DFT results

We ran DD-r²SCAN on Ta on Hf's site next to interstitial H in monoclinic HfO2 (P21/c) (net spin 1 μB at charge -1 and 2 μB at charge -2, in a metastable form at charge -1) (remark: the pair isn't bound at some charges) and found that its mass-weighted displacement ΔQ between the charge states (-1/-2) is 1.79 amu^½ Å and its largest displacement of an atom between the charge states (-1/-2) is 0.15 Å.

We ran r2SCAN meta-GGA on wurtzite AlN with B on 4.17% of the cation sites and Lu on 4.17% of the cation sites (stress-free, one quasi-random Al44B2Lu2N48 cell, uniform polarization reversal through the layered hexagonal structure) (remark: the same calculation in r2SCAN+rVV10 missed its lab check; real films switch at far lower fields) and found that its intrinsic coercive field from the path's steepest slope (forward) is 32.8 MV/cm and its intrinsic coercive field from the path's steepest slope (backward) is 33.2 MV/cm.

We ran HSE06 hybrid DFT on Hf on Al's site next to a vacancy of N in wurtzite AlN (P63mc) (charge +1, spin 1/2, about Cs symmetry, nucleus: N with 4 Al at 1.87 to 1.90 Å, 3.61 Å from the atom with the most spin, mean of 2 alike) and found that its net p spin on the atom (in its PAW sphere) is 0.036 electrons.

We ran rev-vdW-DF2 on CHCOH* dissociating to CCOH* + H* on Al/Cu-terminated η2-CuAl(001) (b < c < a) and found that its C-H distance in the transition state (breaking bond) is 1.99 Å, its magnitude of the transition state's imaginary frequency (rigid slab) is 667 cm-1, its net Bader charge on the adsorbate in the transition state is -1.94 e and its zero-point correction to the forward barrier is -0.17 eV.

We ran HSE06 hybrid DFT on the point defect Pb_Si in zircon (ZrSiO4) (remark: spin-orbit coupling matters here, and is left out; the host's gap may be too narrow) and found that its transition level above valence band (0/-2) is 4.13 eV and its transition level below conduction band (0/-2) is 2.33 eV.

We ran DFT (PBEsol) on substitutional vanadium on the gallium site in β-Ga2O3 (q = +2 defect at the Ga(oct) position) and found that its on-site force constant of V (softest direction) is 23.0 eV/Å², its on-site force constant of V (intermediate direction) is 25.2 eV/Å² and its on-site force constant of V (stiffest direction) is 32.5 eV/Å².

When an O atom (bonded to 1 In and 3 Zn; 3.44 Å from the defect) at an O vacancy holding two H (charge +2; as one H on metal and a hydroxyl; the missing O was bonded to 2 In and 2 Zn; nearest metals Zn at 1.9 Å, In at 2.4 Å, Zn at 2.7 Å, In at 2.7 Å and Zn at 3.1 Å) in amorphous In-Zn oxide (In:Zn = 1:2) is calculated with HSE06 on r²SCAN geometries (remark: such values missed their lab check; a learned potential made the glass), the quadrupole coupling C_Q of ¹⁷O is -1.05 MHz.

When a Ga atom (bonded to 4 O; 3.38 Å from the defect) at an O vacancy holding two H (charge 0; as two H on metals; the missing O was bonded to 1 In, 1 Ga and 1 Zn; nearest metals Zn at 2.1 Å, Ga at 2.2 Å, In at 2.6 Å, Ga at 2.8 Å and Zn at 3.1 Å) in amorphous In-Ga-Zn oxide (In:Ga:Zn = 1:4:1) is calculated with r2SCAN meta-GGA (remark: such values missed their lab check; a learned potential made the glass), the quadrupole coupling C_Q of ⁷¹Ga is -15.7 MHz and the field-gradient asymmetry η is 0.52.

We ran optB88-vdW on rev-vdW-DF2 geometries on an ordered monolayer of the carboxylic acid C13H10O2 (R-COOH → RCOO* + ½ H2, R = biphenyl-4-yl) on bare RuAl(110) surface (coverage 3.19 molecules nm⁻², 2 per surface cell) (remark: not checked against measurements; r2SCAN+rVV10's magnetism here may be an artefact; noisy by about 0.05 eV) and found that its work function of the uncoated surface is 4.92 eV.

We ran r²SCAN+rVV10 on GaMe3 adsorbed on hydroxylated α-Al2O3(0001), with 5.1 terminal OH and 5.1 bridging OH per nm² (coverage 0.73 per nm², intact) and found that its shortest bond from adsorbate Ga to surface O is 2.10 Å and its largest change in Ga-C bond length on adsorption is 0.029 Å.

We ran r²SCAN+rVV10 on Ti(OiPr)4 adsorbed on fluorinated rutile TiO2(110), with 5.2 terminal F and 5.2 bridging F per nm² (coverage 0.65 per nm², reacted: split into TiC9H21O3 (on F) and C3H7O (on Ti), 1 Ti-O bond opened) (remark: not checked against measurements; depends on the slab's thickness; the surface is metastable, as it has a lower form; other products may be lower) and found that its reactive adsorption energy from the gas (negative if exothermic) is -1.80 eV.

We ran PBE0-D3(BJ)//ωB97X-D3(BJ) on the gas-phase dissociative ionization e⁻ + Y(NEtMe)2(OH) → Y(NEtMe)(OH) + NEtMe⁺ (rearranged) + 2 e⁻ (remark: not checked against measurements) and found that its thermochemical threshold energy at 0 K is 8.60 eV.

We ran DFT (PBEsol) on the band of the Si-C stretch of C bonded to two C and Si (mixed with the C-C stretch of CH bonded to two C; bend of CH bonded to two C; one mode per cell) at the reacting site after the step O-H* + SiPh(OMe)3 → O-SiPh(OMe)2* + MeOH on amorphous SiO2 surface carrying 4.1 × 10¹⁴ OH/cm² (1.5 nm² surface cell) (remark: one small patch, and a learned potential made the glass; the product may have lower forms) and found that its mean length of the stretching bonds is 1.837 Å.

We ran r²SCAN+rVV10 on the reaction Se-Se + CH3OH → Se-OCH3 + H-Se of one molecule with one Se-Se bond in non-crystalline GeSe2 (at a representative 2.35 Å bond whose attacked Se binds 1 Se and 1 Ge and whose leaving Se binds 1 Se and 1 Ge at 100° to the bond) (remark: a learned potential made the glass) and found that its zero-point correction to the energy of the molecule beside the bond before it reacts (relative to the free gas and the empty glass) is 0.04 eV and its zero-point correction to the reaction energy (from the free gas and the empty glass) is -0.05 eV.

When interstitial Li at the intrinsic stacking fault on (111) in C (Fd-3m) (charge +1) is calculated with r²SCAN (VASP) (remark: not checked against measurements), the segregation energy (on the lowest site in the fault, negative if bound) is -1.038 eV.

We ran r2SCAN meta-GGA on a Ga atom (with a share of the trapped electrons; neighbours O at 1.83, 1.94 and 1.98 Å; nearest metal In at 2.72 Å; 3.02 Å from the defect) at an O vacancy (charge 0; the missing O was bonded to 2 In, 1 Ga and 1 Zn; nearest metals In at 2.3 Å, In at 2.4 Å, Zn at 2.5 Å, Ga at 3.0 Å and Zn at 3.2 Å) in amorphous In-Ga-Zn-O (In:Ga:Zn = 2:1:3) (remark: such values missed their lab check; a learned potential made the glass) and found that its quadrupole coupling C_Q of ⁷¹Ga is 25.1 MHz and its field-gradient asymmetry η is 0.83.

When oxygen vacancy near the HfO2/GaN(0001) interface (GaN(0001)/a-HfO2, Ga face, interface 1, distance 0.8 Å into a-HfO2) is calculated with TASK (remark: one site in one model; includes a wider rearrangement of the stack; a lower structure may be missing; the same calculation in HSE06 missed its lab check), the transition level above valence band of GaN (+2/0) is 1.56 eV.

We ran DFT (PBEsol) on F segregated to the (21-31) twin boundary in hexagonal close-packed Ru (areal solute density 1.07 atoms/nm²) (remark: the same calculation in r2SCAN missed its lab check) and found that its segregation energy from its most stable site in bulk Ru (negative if bound) (most stable site) is -2.24 eV.

We ran DD-RSH-CAM on Na on In's site in InAlP2 (P-4m2) and found that its transition level above valence band (-1/-2) is 0.96 eV and its transition level below conduction band (-1/-2) is 1.41 eV.

We ran RPBE on r²SCAN+rVV10 geometries on a RhAl(110)/Pca2_1-HfO2(001)/RhAl(110) heterostructure under short-circuit boundary conditions (8 cation layers, mismatch taken up by straining the CsCl-type RhAl, abrupt interfaces, no domain walls, P = 0 taken at cubic fluorite) (remark: the same calculation in r2SCAN+rVV10 missed its lab check; includes any change in the interface's bonding) and found that its change in the electron barrier on polarization switching (pointing away from the electrode minus toward it) is -0.63 eV.

We ran r²SCAN+rVV10//rev-vdW-DF2 on Ir(C2H4)2(acac) adsorbed on Ir(211) precovered with 1.6 acac per nm² (1.82 nm² cell, acac: acetylacetonate) (remark: the same calculation in rev-vdW-DF2 missed its lab check on clean surfaces; it may split as it lands; the layer has a lower arrangement that the search missed; the search may have missed a lower arrangement of the layer) and found that its change in adsorption energy from the clean surface (positive if weaker) is 1.18 eV.

We ran DD-PBE0 on V_O–2H complex in low-density a-InGaZnO4 (4.75 g/cm³) (8 electron-trapping sites sampled, Fermi level at the CBM) (remark: a learned potential made the glass; not checked against measurements) and found that its share of sites whose stable charge is 0 is 100 %.

When the O atom (of those within 4 Å) whose 1s level changes most at an O vacancy (charge 0) in amorphous In-Ga-Zn-O (In:Ga:Zn = 1:2:1) is calculated with r²SCAN with a full core hole (remark: such values missed their lab check; a learned potential made the glass; some sites include a lasting rearrangement of the glass), the shift of the onset of the O K-edge absorption (relative to the same atom without the defect, mean over the 4 sites where it's bonded to 1 In and 2 Ga) is -0.29 eV, the shift of the onset of the O K-edge absorption (relative to the same atom without the defect, mean over the 9 sites where it's bonded to 1 In, 1 Ga and 1 Zn) is -0.26 eV, the shift of the onset of the O K-edge absorption (relative to the same atom without the defect, mean over the 3 sites where it's bonded to 1 In, 1 Ga and 2 Zn) is -0.42 eV, the shift of the centroid of the O K-edge absorption (relative to the same atom without the defect, mean over 32 sites) is 0.00 eV, the shift of the centroid of the O K-edge absorption (relative to the same atom without the defect, lowest of 32 sites) is -0.37 eV and the shift of the centroid of the O K-edge absorption (relative to the same atom without the defect, highest of 32 sites) is 0.75 eV.

We ran PBEsol on rescaled r²SCAN geometries on a suspended 0.83 nm diameter [100]-oriented nanowire of tetragonal Ta2Si (I4/mcm) (21 atoms per unit cell, composition Ta14Si7) (remark: this method missed its lab check on elements' work functions) and found that its work function is 3.76 eV.

When the (221) face of cubic Ni (Fm-3m) (unreconstructed (111) vicinal) is calculated with RPBE on rescaled PBEsol geometries (remark: not checked against measurements), the work function is 4.53 eV. As measured, Ni (Fm-3m) has a work function of 5.22 eV.

We ran r2SCAN meta-GGA on a Zn atom (bonded to 4 O; 3.96 Å from the defect) at an O vacancy (charge +2; the missing O was bonded to 2 In and 1 Zn; nearest metals In at 2.4 Å, In at 2.4 Å, Zn at 2.7 Å, Zn at 3.0 Å and Zn at 3.4 Å) in a-InZnO (In:Zn = 1:3) (remark: not checked against measurements; a learned potential made the glass; without the cell's charged background, about 0.2 eV higher per unit of positive charge; with the core hole its sign may differ) and found that its initial-state Zn 1s binding-energy shift (relative to its element's mean in the defect-free film) is 0.08 eV and its initial-state Zn 1s binding-energy shift (relative to the same atom without the defect) is 0.21 eV.

We ran r2SCAN meta-GGA on a vacancy of O next to a vacancy of Zr in HfZrO4 (Pc) (on the O site with 2 Hf + 1 Zr neighbours at a mean 2.11 Å, net spin 1 μB at charge +1 and 0 μB at charge 0, in a metastable form at charge 0) (remark: from an extrapolated curve; such barriers missed their lab check, and real ones can be far lower) and found that its Marcus capture barrier (electron capture at charge +1) is 1.10 eV.

When a self-supporting film (orientation (0001), thickness 1.08 nm) of hexagonal Os (P6_3/mmc) (5 layers of atoms, upper face decorated with ordered hydrogen adatoms (7.7 nm⁻²), J ∥ [1-100], T = 300 K) is calculated with r2SCAN meta-GGA (remark: not checked against measurements), the ballistic conductance per width (Fermi level shifted by -0.2 eV) is 17.4 G₀/nm, the ballistic conductance per width (Fermi level shifted by -0.1 eV) is 18.7 G₀/nm, the ballistic conductance per width (Fermi level shifted by +0.1 eV) is 18.7 G₀/nm and the ballistic conductance per width (Fermi level shifted by +0.2 eV) is 19.0 G₀/nm.

When a bilayer of GaSe-type GaInSe2 (Se-In-Ga-Se from the bottom) on SnSe2 midway between AbC AccA and AbC BaaB stacking (bottom-up stacking notation, uppercase anions, strained into a commensurate 1×1 cell) is calculated with optB86b-vdW (remark: not checked against measurements; sensitive to the choice of valence shells), the energy relative to AbC AccA stacking is 21.97 meV per unit cell and the interlayer spacing between the facing atomic planes is 3.180 Å.

When the breaking of the Ge-O bond in a cluster model of GeO2, Ge(OH)3-OGe(OH)3, on reaction with OH⁻ in the aqueous phase (with 1 more explicit water and 1 M etchant, adduct-forming associative path) is calculated with LC-ωPBE-D3(BJ)/SMD//B3LYP-D4 (remark: this method missed its lab check; the change with temperature is unreliable; with so few waters the barrier may be far off), the log10 of the Eyring rate per bond in s⁻¹ (80 °C, 1 mol/L of etchant) is 7.6.

We ran r²SCAN ΔSCF on a Ga atom (with a share of the trapped electrons; neighbours O at 1.85, 1.91 and 1.97 Å; nearest metal Ga at 2.40 Å; 1.56 Å from the defect) at an O vacancy with one H 2.2 Å away (charge -1; as H on metal; the missing O was bonded to 2 Ga and 1 Zn; the metals nearest to the vacant site are Ga at 1.4 Å, Ga at 1.6 Å, Zn at 2.4 Å, Ga at 2.7 Å and Zn at 3.1 Å) in a-GaZnO (Ga:Zn = 5:1) (remark: not checked against measurements; a learned potential made the glass; metals trap two of the electrons; without the cell's charged background, about 0.2 eV higher per unit of positive charge) and found that its core-level Ga 2p binding-energy shift (relative to its element's mean in the defect-free film) is -0.51 eV.

When outward hopping of H at the Al termination of NiAl(100) (1.5 H atoms/nm², from the lowest-energy site at a depth of 2.15–4.3 Å to the lowest-energy site within 2.15 Å below the surface) is calculated with r²SCAN+rVV10 on rescaled rev-vdW-DF2 geometries (remark: not checked against measurements), the overall barrier (without zero-point energy) is 0.57 eV.